According to r2SCAN, ErIrGe [Pnma] has a plasma frequency of 2.64 eV, a rms Fermi velocity of 4.06 ×10⁵ m/s, a resistivity times mean free path of 30.5 ×10⁻¹⁶ Ω m², a lowest plasma frequency of 2.11 eV, a highest plasma frequency of 2.91 eV and a resistivity times mean free path along best axis of 23.5 ×10⁻¹⁶ Ω m². According to r2SCAN, Sc$_4$AgAuGa$_2$ [R$\bar{3}$m] has a plasma frequency of 3.60 eV, a rms Fermi velocity of 4.30 ×10⁵ m/s, a resistivity times mean free path of 16.9 ×10⁻¹⁶ Ω m², a lowest plasma frequency of 3.59 eV, a highest plasma frequency of 3.60 eV and a resistivity times mean free path along best axis of 16.9 ×10⁻¹⁶ Ω m². According to r2SCAN, CrIr5P [P4/mmm] has a plasma frequency of 5.03 eV, a rms Fermi velocity of 5.07 ×10⁵ m/s, a resistivity times mean free path of 10.8 ×10⁻¹⁶ Ω m², a lowest plasma frequency of 4.59 eV, a highest plasma frequency of 5.23 eV and a resistivity times mean free path along best axis of 9.91 ×10⁻¹⁶ Ω m². At the r2SCAN level, TaAlB$_4$ [Immm] shows a plasma frequency of 5.12 eV, a rms Fermi velocity of 7.73 ×10⁵ m/s, a resistivity times mean free path of 15.7 ×10⁻¹⁶ Ω m², a lowest plasma frequency of 4.96 eV, a highest plasma frequency of 5.38 eV and a resistivity times mean free path along best axis of 14.2 ×10⁻¹⁶ Ω m². According to r2SCAN, NbMnIrGa [F$\bar{4}$3m] has a plasma frequency of 2.65 eV, a rms Fermi velocity of 2.90 ×10⁵ m/s and a resistivity times mean free path of 21.5 ×10⁻¹⁶ Ω m². At the r2SCAN level, Sc$_2$Mo$_2$Ge$_2$C [C2/m] shows a plasma frequency of 2.55 eV, a rms Fermi velocity of 4.32 ×10⁵ m/s, a resistivity times mean free path of 35.1 ×10⁻¹⁶ Ω m², a lowest plasma frequency of 2.30 eV, a highest plasma frequency of 2.85 eV and a resistivity times mean free path along best axis of 28.4 ×10⁻¹⁶ Ω m². At the r2SCAN level, Ti2Ni9Sn [P4/mmm] shows a plasma frequency of 1.96 eV, a rms Fermi velocity of 3.44 ×10⁵ m/s, a resistivity times mean free path of 47.7 ×10⁻¹⁶ Ω m², a lowest plasma frequency of 1.33 eV, a highest plasma frequency of 2.21 eV and a resistivity times mean free path along best axis of 37.5 ×10⁻¹⁶ Ω m². According to r2SCAN, BaMgIn [Imm2] has a plasma frequency of 2.42 eV, a rms Fermi velocity of 3.63 ×10⁵ m/s, a resistivity times mean free path of 35.5 ×10⁻¹⁶ Ω m², a lowest plasma frequency of 2.10 eV, a highest plasma frequency of 2.74 eV and a resistivity times mean free path along best axis of 29.5 ×10⁻¹⁶ Ω m². At the r2SCAN level, Y$_4$PdS$_2$ [Cmcm] shows a plasma frequency of 2.50 eV, a rms Fermi velocity of 3.43 ×10⁵ m/s, a resistivity times mean free path of 28.7 ×10⁻¹⁶ Ω m², a lowest plasma frequency of 1.52 eV, a highest plasma frequency of 3.45 eV and a resistivity times mean free path along best axis of 15.9 ×10⁻¹⁶ Ω m². According to r2SCAN, PtAuSn$_4$ [P4/mmm] has a plasma frequency of 5.85 eV, a rms Fermi velocity of 9.01 ×10⁵ m/s, a resistivity times mean free path of 13.7 ×10⁻¹⁶ Ω m², a lowest plasma frequency of 5.51 eV, a highest plasma frequency of 6.46 eV and a resistivity times mean free path along best axis of 11.3 ×10⁻¹⁶ Ω m². According to r2SCAN, Ba$_2$Pt$_3$ZnSn$_4$ [P$\bar{4}$m2] has a plasma frequency of 4.42 eV, a rms Fermi velocity of 6.40 ×10⁵ m/s, a resistivity times mean free path of 16.8 ×10⁻¹⁶ Ω m², a lowest plasma frequency of 3.29 eV, a highest plasma frequency of 4.89 eV and a resistivity times mean free path along best axis of 13.7 ×10⁻¹⁶ Ω m². According to r2SCAN, Li$_2$AgPb [F$\bar{4}$3m] has a plasma frequency of 6.47 eV, a rms Fermi velocity of 10.7 ×10⁵ m/s and a resistivity times mean free path of 12.8 ×10⁻¹⁶ Ω m². At the r2SCAN level, SrPtGaAl$_2$ [I4mm] shows a plasma frequency of 5.31 eV, a rms Fermi velocity of 7.70 ×10⁵ m/s, a resistivity times mean free path of 14.1 ×10⁻¹⁶ Ω m², a lowest plasma frequency of 5.29 eV, a highest plasma frequency of 5.32 eV and a resistivity times mean free path along best axis of 13.4 ×10⁻¹⁶ Ω m². According to r2SCAN, Ba3CaAu [Pm-3m] has a plasma frequency of 2.42 eV, a rms Fermi velocity of 4.12 ×10⁵ m/s and a resistivity times mean free path of 36.4 ×10⁻¹⁶ Ω m². At the r2SCAN level, La$_2$Rh$_4$ZnSi$_3$ [P$\bar{4}$m2] shows a plasma frequency of 3.65 eV, a rms Fermi velocity of 3.67 ×10⁵ m/s, a resistivity times mean free path of 15.1 ×10⁻¹⁶ Ω m², a lowest plasma frequency of 2.32 eV, a highest plasma frequency of 4.16 eV and a resistivity times mean free path along best axis of 11.8 ×10⁻¹⁶ Ω m². According to r2SCAN, Ir11Zn6B5 [Pmm2] has a plasma frequency of 4.30 eV, a rms Fermi velocity of 5.92 ×10⁵ m/s, a resistivity times mean free path of 16.9 ×10⁻¹⁶ Ω m², a lowest plasma frequency of 2.87 eV, a highest plasma frequency of 6.22 eV and a resistivity times mean free path along best axis of 8.76 ×10⁻¹⁶ Ω m². At the r2SCAN level, La5Au2Ga [I4/mcm] shows a plasma frequency of 2.36 eV, a rms Fermi velocity of 2.61 ×10⁵ m/s, a resistivity times mean free path of 24.9 ×10⁻¹⁶ Ω m², a lowest plasma frequency of 2.30 eV, a highest plasma frequency of 2.40 eV and a resistivity times mean free path along best axis of 24.3 ×10⁻¹⁶ Ω m². At the r2SCAN level, ScMgNiIr [F-43m] shows a plasma frequency of 4.03 eV, a rms Fermi velocity of 5.64 ×10⁵ m/s, a resistivity times mean free path of 18.3 ×10⁻¹⁶ Ω m² and a spin polarisation of current of 15 %. According to r2SCAN, Pt$_3$CuZn$_2$ [P4/mmm] has a plasma frequency of 7.16 eV, a rms Fermi velocity of 9.81 ×10⁵ m/s, a resistivity times mean free path of 9.71 ×10⁻¹⁶ Ω m², a lowest plasma frequency of 7.02 eV, a highest plasma frequency of 7.43 eV and a resistivity times mean free path along best axis of 9.57 ×10⁻¹⁶ Ω m². According to r2SCAN, CaMgGa$_3$ [Cmcm] has a plasma frequency of 4.63 eV, a rms Fermi velocity of 6.85 ×10⁵ m/s, a resistivity times mean free path of 16.7 ×10⁻¹⁶ Ω m², a lowest plasma frequency of 2.85 eV, a highest plasma frequency of 5.36 eV and a resistivity times mean free path along best axis of 12.6 ×10⁻¹⁶ Ω m². At the r2SCAN level, Ti$_2$CrIr$_2$AgAl$_2$ [P$\bar{4}$m2] shows a plasma frequency of 2.83 eV, a rms Fermi velocity of 3.19 ×10⁵ m/s, a resistivity times mean free path of 22.3 ×10⁻¹⁶ Ω m², a lowest plasma frequency of 2.73 eV, a highest plasma frequency of 2.88 eV and a resistivity times mean free path along best axis of 22.2 ×10⁻¹⁶ Ω m². At the r2SCAN level, TiNiPdZn [I$\bar{4}$m2] shows a plasma frequency of 1.91 eV, a rms Fermi velocity of 2.83 ×10⁵ m/s, a resistivity times mean free path of 46.5 ×10⁻¹⁶ Ω m², a lowest plasma frequency of 1.85 eV, a highest plasma frequency of 1.94 eV and a resistivity times mean free path along best axis of 38.8 ×10⁻¹⁶ Ω m². At the r2SCAN level, SrAu2Ga3 [C2/m] shows a plasma frequency of 4.76 eV, a rms Fermi velocity of 7.02 ×10⁵ m/s, a resistivity times mean free path of 16.1 ×10⁻¹⁶ Ω m², a lowest plasma frequency of 3.62 eV, a highest plasma frequency of 5.67 eV and a resistivity times mean free path along best axis of 11.8 ×10⁻¹⁶ Ω m². At the r2SCAN+rVV10 level, SbAs [R3m] shows a plasma frequency of 2.17 eV, a rms Fermi velocity of 7.45 ×10⁵ m/s, a resistivity times mean free path of 81.3 ×10⁻¹⁶ Ω m², a lowest plasma frequency of 2.12 eV, a highest plasma frequency of 2.26 eV and a resistivity times mean free path along best axis of 72.9 ×10⁻¹⁶ Ω m².